First-principles data

CuRh3 (I4/mmm) was studied in PET-OMAD-S (machine-learned potential) (remark: without LO-TO splitting), where its maximum zone-center phonon frequency (no LO-TO splitting) equals 252 cm-1.
Within PBEsol, Al3NPAs (Imm2) (remark: without LO-TO splitting) is found to have a maximum zone-center phonon frequency (no LO-TO splitting) of 510 cm-1.